Calculated properties

## MgPbMo2O8 (space group I-4)
revTPSS results
remark: doubtful: it includes the strain energy of another functional's geometry
heat of formation: -1.90 eV/atom

## V2Al (space group I4/mmm)
PET-OMat-S (machine-learned potential) results
heat of formation: -0.19 eV/atom